Formula & Case & Method & Remark & Result \\
\hline
two H trapped at one O vacancy in amorphous In–Ga–Zn–O with an In:Ga:Zn cation ratio of 1:1:2 & site-averaged & r2SCAN + transition-state theory & a learned potential made the glass; not checked against measurements; in r2SCAN it would probably ionise first at some sites & log10 of the lowest-barrier hop's rate per second (charge 0, from two H on metals to H2, at 100 °C) -0.6; log10 of the lowest-barrier hop's rate per second (charge 0, from two H on metals to H2, at 250 °C) 3.4 \\
molecule of H$_2$ occupying an interstice of the amorphous InGaZnO$_4$ network & mean over sites beside voids & HSE06 (relaxed in HSE06) + transition-state theory with r2SCAN prefactors & a learned potential made the glass; not checked against measurements & log10 of the lowest-barrier hop's rate per second (charge 0, H2 moves to another place, at 100 °C) 1.5; log10 of the lowest-barrier hop's rate per second (charge 0, H2 moves to another place, at 250 °C) 4.7; log10 of the lowest-barrier hop's rate per second (charge 0, H2 moves to another place, at 400 °C) 6.4 \\
single hydrogen atom at an oxygen vacancy site in amorphous In-Si-Zn oxide, cation ratio In:Si:Zn = 3:1:2 & site-averaged & HISS + transition-state theory with r2SCAN prefactors & a learned potential made the glass; not checked against measurements & log10 of the lowest-barrier hop's rate per second (charge +1, from H on metal to a hydroxyl, at 100 °C) -3.3; log10 of the lowest-barrier hop's rate per second (charge +1, from H on metal to a hydroxyl, at 250 °C) 1.4; log10 of the lowest-barrier hop's rate per second (charge +1, from H on metal to a hydroxyl, at 400 °C) 4.1 \\
H interstitial in amorphous In-Ga-Zn-O (In:Ga:Zn = 1:3:2) & site-averaged & HSE06 + transition-state theory with r2SCAN prefactors & a learned potential made the glass; not checked against measurements & log10 of the lowest-barrier hop's rate per second (charge +1, the proton moves to another O, at 100 °C) 4.2 \\
interstitial Cl in non-crystalline In-Ga oxide of metal ratio In:Ga = 2:1 & site-averaged & HISS + transition-state theory with r2SCAN prefactors & a learned potential made the glass; not checked against measurements; a lower hop is often missed; one hop doesn't show how mobile it is & log10 of the lowest-barrier hop's rate per second (charge -1, Cl moves to another place, at 100 °C) -4.6; log10 of the lowest-barrier hop's rate per second (charge -1, Cl moves to another place, at 250 °C) 0.4; log10 of the lowest-barrier hop's rate per second (charge -1, Cl moves to another place, at 400 °C) 3.1 \\
H interstitial in amorphous In-Ga-Zn-O (In:Ga:Zn = 1:2:1) & site-averaged & HSE06 + transition-state theory with r2SCAN prefactors & a learned potential made the glass; not checked against measurements; leaves out hops that are too fast for the theory, which lowers the mean & log10 of the lowest-barrier hop's rate per second (charge +1, the proton moves to another O, at 400 °C) 7.5 \\
single hydrogen atom at an oxygen vacancy site in amorphous In-Ga-Zn oxide, cation ratio In:Ga:Zn = 4:1:1 & site-averaged & HISS + transition-state theory with r2SCAN prefactors & a learned potential made the glass; not checked against measurements; in r2SCAN it would probably ionise first at some sites & log10 of the lowest-barrier hop's rate per second (charge +1, from H on metal to a hydroxyl, at 100 °C) -4.9; log10 of the lowest-barrier hop's rate per second (charge +1, from H on metal to a hydroxyl, at 250 °C) 0.2 \\
O vacancy holding one H in amorphous In-Ta oxide (In:Ta = 5:1) & site-averaged & DD-PBE0 + transition-state theory with r2SCAN prefactors & a learned potential made the glass; not checked against measurements; in r2SCAN it would probably ionise first at some sites & log10 of the lowest-barrier hop's rate per second (charge +1, H moves among the metals, at 100 °C) -2.8; log10 of the lowest-barrier hop's rate per second (charge +1, H moves among the metals, at 250 °C) 1.8; log10 of the lowest-barrier hop's rate per second (charge +1, H moves among the metals, at 400 °C) 4.4 \\
V_O in amorphous Sn-Zn-O (Sn:Zn = 1:1 at. ratio) & site-averaged & DD-PBE0 + transition-state theory with r2SCAN prefactors & a learned potential made the glass; not checked against measurements & log10 of the lowest-barrier hop's rate per second (charge +2, the vacancy moves, at 100 °C) 5.7; log10 of the lowest-barrier hop's rate per second (charge +2, the vacancy moves, at 250 °C) 7.8; log10 of the lowest-barrier hop's rate per second (charge +2, the vacancy moves, at 400 °C) 8.9 \\
O vacancy holding one H in amorphous In-Sc oxide (In:Sc = 5:1) & site-averaged & HSE06 (relaxed in HSE06) + transition-state theory with r2SCAN prefactors & a learned potential made the glass; not checked against measurements; in r2SCAN it would probably ionise first at some sites & log10 of the lowest-barrier hop's rate per second (charge +1, from H on metal to a hydroxyl, at 100 °C) -5.8; log10 of the lowest-barrier hop's rate per second (charge +1, from H on metal to a hydroxyl, at 250 °C) -0.4; log10 of the lowest-barrier hop's rate per second (charge +1, from H on metal to a hydroxyl, at 400 °C) 2.7 \\
interstitial F in amorphous In2O3 & mean over sites & DD-PBE0 + transition-state theory with r2SCAN prefactors & a learned potential made the glass; not checked against measurements; a lower hop is often missed; one hop doesn't show how mobile it is & log10 of the lowest-barrier hop's rate per second (charge -1, F moves to another place, at 100 °C) -0.4; log10 of the lowest-barrier hop's rate per second (charge -1, F moves to another place, at 250 °C) 3.4; log10 of the lowest-barrier hop's rate per second (charge -1, F moves to another place, at 400 °C) 5.4 \\
interstitial H in non-crystalline Ga-Sn oxide of metal ratio Ga:Sn = 1:1 & site-averaged & HSE06 + transition-state theory with r2SCAN prefactors & a learned potential made the glass; not checked against measurements; in r2SCAN it would probably ionise first at some sites & log10 of the lowest-barrier hop's rate per second (charge -1, H moves among the metals, at 100 °C) -2.8; log10 of the lowest-barrier hop's rate per second (charge -1, H moves among the metals, at 250 °C) 1.7; log10 of the lowest-barrier hop's rate per second (charge -1, H moves among the metals, at 400 °C) 4.1 \\